Simulation summary

When amorphous Ru₇₀Ta₃₀ (without spin polarization, covalent radii sum plus 0.45 Å tolerance for neighbours) is calculated with r2SCAN meta-GGA (remark: a learned potential made the glass), the mean bond length between neighboring ruthenium atoms is 2.78 angstrom, the mean Ru-Ta distance is 2.84 angstrom and the mean bond length between neighboring tantalum atoms is 3.23 angstrom. When amorphous Ru₅₀Zr₅₀ (without spin polarization, covalent radii sum plus 0.45 Å tolerance for neighbours) is calculated with r2SCAN meta-GGA (remark: a learned potential made the glass), the mean bond length between neighboring ruthenium atoms is 2.94 angstrom, the mean Ru-Zr distance is 2.89 angstrom and the mean bond length between neighboring zirconium atoms is 3.38 angstrom.